Pt4MgGe2 [P42/mnm] was studied in DFT-r2SCAN, where its Re ε_r at 633 nm wavelength equals -1.1 and its ε_2 at 633 nm equals 20.